Simulation summary

compound; case; theory; result
indium–hafnium neutral-atom pair in isolation; lowest electronic state found; scalar-relativistic r²SCAN; "HOMO energy at 1.5 Å -4.07 eV; HOMO energy at 1.6 Å -3.99 eV; HOMO energy at 1.8 Å -4.19 eV; HOMO energy at 2 Å -4.30 eV; HOMO energy at 2.2 Å -4.09 eV; HOMO energy at 2.4 Å -3.91 eV"
sulfur–mercury neutral-atom pair in isolation; lowest electronic state found; scalar-relativistic r²SCAN; "HOMO energy at 2.2 Å -5.78 eV; HOMO energy at 2.4 Å -5.93 eV"
nickel–gallium neutral-atom pair in isolation; lowest electronic state found; scalar-relativistic r²SCAN; "HOMO energy at 0.25 Å -5.01 eV; HOMO energy at 0.3 Å -5.31 eV; HOMO energy at 0.35 Å -2.32 eV; HOMO energy at 0.4 Å -2.89 eV; HOMO energy at 0.45 Å -2.62 eV; HOMO energy at 0.5 Å -2.37 eV"
chlorine–gold neutral-atom pair in isolation; lowest electronic state found; scalar-relativistic r²SCAN; "HOMO energy at 1.3 Å -6.15 eV; HOMO energy at 1.4 Å -6.14 eV; HOMO energy at 1.5 Å -6.20 eV; HOMO energy at 1.6 Å -6.31 eV; HOMO energy at 1.8 Å -6.58 eV; HOMO energy at 2 Å -6.81 eV"
neon–bromine neutral-atom pair in isolation; lowest electronic state found; scalar-relativistic r²SCAN; HOMO energy at 2.8 Å -7.69 eV
an isolated pair of neutral Cd and Sn atoms; lowest electronic state found; scalar-relativistic r²SCAN; "HOMO energy at 2.4 Å -4.55 eV; HOMO energy at 2.6 Å -4.41 eV"
an isolated pair of neutral P and Au atoms; lowest electronic state found; scalar-relativistic r²SCAN; "HOMO energy at 0.6 Å -7.39 eV; HOMO energy at 0.7 Å -7.56 eV; HOMO energy at 0.8 Å -6.34 eV; HOMO energy at 0.9 Å -5.55 eV; HOMO energy at 1 Å -5.25 eV; HOMO energy at 1.1 Å -5.86 eV"
an isolated pair of neutral Nb and W atoms; lowest electronic state found; scalar-relativistic r²SCAN; "HOMO energy at 0.35 Å -4.34 eV; HOMO energy at 0.4 Å -3.05 eV; HOMO energy at 0.45 Å -2.67 eV; HOMO energy at 0.5 Å -1.98 eV; HOMO energy at 0.6 Å -2.01 eV; HOMO energy at 0.7 Å -2.00 eV"
neon–rubidium neutral-atom pair in isolation; lowest electronic state found; scalar-relativistic r²SCAN; "HOMO energy at 1.8 Å -2.35 eV; HOMO energy at 2 Å -2.35 eV; HOMO energy at 2.2 Å -2.36 eV; HOMO energy at 2.4 Å -2.37 eV; HOMO energy at 2.6 Å -2.38 eV; HOMO energy at 2.8 Å -2.40 eV"
neon–tellurium neutral-atom pair in isolation; lowest electronic state found; scalar-relativistic r²SCAN; "HOMO energy at 0.5 Å -4.58 eV; HOMO energy at 0.6 Å -4.39 eV; HOMO energy at 0.7 Å -4.34 eV; HOMO energy at 0.8 Å -5.13 eV; HOMO energy at 0.9 Å -5.61 eV; HOMO energy at 1 Å -5.20 eV"
iron–tantalum neutral-atom pair in isolation; lowest electronic state found; scalar-relativistic r²SCAN; "HOMO energy at 0.7 Å -3.70 eV; HOMO energy at 0.8 Å -3.59 eV; HOMO energy at 0.9 Å -3.47 eV; HOMO energy at 1 Å -3.44 eV; HOMO energy at 1.1 Å -3.38 eV; HOMO energy at 1.2 Å -3.28 eV"
chlorine–strontium neutral-atom pair in isolation; lowest electronic state found; scalar-relativistic r²SCAN; "HOMO energy at 1.8 Å -2.96 eV; HOMO energy at 2 Å -3.11 eV; HOMO energy at 2.2 Å -3.30 eV"
chromium–tungsten neutral-atom pair in isolation; lowest electronic state found; scalar-relativistic r²SCAN; "HOMO energy at 1.3 Å -3.89 eV; HOMO energy at 1.4 Å -4.05 eV; HOMO energy at 1.5 Å -4.27 eV; HOMO energy at 1.6 Å -4.53 eV; HOMO energy at 1.8 Å -4.18 eV; HOMO energy at 2 Å -4.00 eV"
an isolated pair of neutral Li and In atoms; lowest electronic state found; scalar-relativistic r²SCAN; "HOMO energy at 0.1 Å -5.87 eV; HOMO energy at 0.125 Å -5.93 eV; HOMO energy at 0.15 Å -5.94 eV; HOMO energy at 0.2 Å -6.08 eV; HOMO energy at 0.25 Å -5.95 eV; HOMO energy at 0.3 Å -5.68 eV"
lithium–cadmium neutral-atom pair in isolation; lowest electronic state found; scalar-relativistic r²SCAN; "HOMO energy at 0.1 Å -5.53 eV; HOMO energy at 0.125 Å -5.48 eV; HOMO energy at 0.15 Å -5.47 eV; HOMO energy at 0.2 Å -5.41 eV; HOMO energy at 0.25 Å -4.70 eV; HOMO energy at 0.3 Å -4.38 eV"
an isolated pair of neutral Te and Xe atoms; lowest electronic state found; scalar-relativistic r²SCAN; "HOMO energy at 2.4 Å -5.02 eV; HOMO energy at 2.6 Å -5.09 eV; HOMO energy at 2.8 Å -5.17 eV; HOMO energy at 3 Å -5.20 eV; HOMO energy at 3.25 Å -5.28 eV; HOMO energy at 3.5 Å -5.35 eV"